r2SCAN predicts that interstitial Mo in InAl3As4 (P-43m) (an ordered alloy) (remark: the spin is unsure; a lower state may be missing) has a local moment on the Mo atom (charge +1, in its PAW sphere) of 0.73 μB.